DFT results

Within DFT (r2SCAN), H-doped Σ5 (310)[001] symmetric tilt grain boundary of bcc Mo (one segregated atom for every 0.78 nm² of boundary) (remark: this method missed its lab check) is found to have a lowest segregation energy, referenced to an interstitial site in bulk Mo (negative values favour segregation) of -0.77 eV.